Simulation summary

* hexagonal Ti4PdInC2 [P-6m2]: hybrid DFT (HSE06) theoretical Eg 0.00 eV
* kesterite-type Cu2ZnSnSe4, biaxially strained by -0.5% in the (100) plane: r2SCAN+rVV10 (remark: doubtful: the gap is so narrow that the bands may be crossed or inverted) theoretical Eg 0.09 eV; vs measured: unstrained Cu2ZnSnSe4 (I-4): band gap 1.0 eV (direct)
* trigonal Sc2InN3 [P-3m1], uniaxially strained by +1% along [0001], zero transverse strain: evGW0@PBEsol theoretical Eg 2.23 eV
* Sr3Y2O6 [I4/mmm]: rVV10 theoretical Eg 2.43 eV
* hexagonal BaMg3S4 [P6_3/mmc], fixed BaMg3Se4 cell: DD-RSH-CAM theoretical Eg 3.31 eV
* monoclinic Zr4CN3 [Pm], fixed Nb4CN3 cell: r2SCAN+SOC theoretical Eg 0.00 eV
* tetragonal Ba3BeN2O [P4/mmm]: mBEEF theoretical Eg 1.06 eV
* rhombohedral CaNiCu2 [R3m]: r2SCAN+rVV10 theoretical Eg 0.00 eV
* BaBi2O6 [P-31m]: RS-DDH theoretical Eg 3.34 eV; vs measured: optical gap 2.6 eV (diffuse reflectance)
* tetragonal Bi2Se3 [P-42_1c]: DD-r2SCANH theoretical Eg 1.47 eV; vs measured: Bi2Se3 (tetradymite, R-3m): band gap 0.27 eV (298 K)
* tetragonal SiBr4 [I-42m], at 1 GPa: GW (G0W0@PBEsol) theoretical Eg 6.63 eV
* hexagonal LiBa2AgSb2 [P-6m2]: hybrid DFT (HSE06) theoretical Eg 0.86 eV
* TlTaF6 [R-3]: DD-PBE0 theoretical Eg 9.06 eV
* monoclinic AuSnIn2 [Pm]: hybrid DFT (HSE06) (remark: doubtful: it relaxed to a cell whose proportions differ from the given one's by over 8%) theoretical Eg 0.00 eV
* MgCu2HfTe4 [I-42m], -3% biaxial strain in the (001) plane, other dimensions held: LMBJ theoretical Eg 1.17 eV
* ScAlCO [R-3m]: sX-LDA theoretical Eg 0.91 eV
* hexagonal TaVB4 [P6/mmm]: DFT (r2SCAN) theoretical Eg 0.00 eV
* cubic NaAu3HfTe4 [P-43m]: SCAN theoretical Eg 0.49 eV
* antiperovskite Sr3SnO [Pm-3m], -1.6% uniaxial strain along [001]: HSE12 theoretical Eg 0.23 eV
* trigonal TaCrC [P3m1]: rMS-RPBEl theoretical Eg 0.00 eV
* trigonal Mg2Al2Te4Se [P-3m1], uniaxially strained by +1% along [1-100], zero transverse strain: HSE06+D3 theoretical Eg 1.54 eV
* Ta4Ni3 [P6/mmm]: hybrid DFT (HSE06) theoretical Eg 0.00 eV
* rhombohedral La2CoNiO6 [R-3]: HISS (remark: doubtful: the k-points may have missed a band edge, or a crossing of bands) theoretical Eg 2.45 eV
* CuPt-ordered InGaP2 [R3m], biaxially strained by +3% in the (10-10) plane: DFT (r2SCAN) theoretical Eg 0.68 eV; vs measured: unstrained Ga0.5In0.5P (CuPt-ordered, R3m): band gap 1.85 eV (298 K, ordered alloy, smallest gap observed)
* tetragonal Hg5S2SeTe2 [I-4m2]: DFT (PBEsol) theoretical Eg 0.00 eV
* FeCr2S4 [C2/m], at 12 GPa: DFT (PBEsol) theoretical Eg 0.00 eV
* trigonal Hg3Zn3Se5Te [P3m1]: DFT (r2SCAN) (remark: doubtful: the gap is so narrow that the bands may be crossed or inverted) theoretical Eg 0.11 eV
* cubic Au7Pt [Fm-3m]: HSEsol theoretical Eg 0.00 eV
* tetragonal BaTaO3 [P4/mmm]: hybrid DFT (HSE06) theoretical Eg 0.00 eV
* 4Hb-TaS2, biaxially strained by -0.5% in the (0001) plane: r2SCAN+D3(BJ)-ATM theoretical Eg 0.00 eV
* Hf2SnS2Se4 [P3m1], +3% biaxial strain in the (0001) plane, other dimensions held: optB88-vdW theoretical Eg 0.56 eV
* orthorhombic MgMn2Se2Te [Imm2], fixed MgZn2Se2Te cell: DFT (PBEsol) theoretical Eg 0.00 eV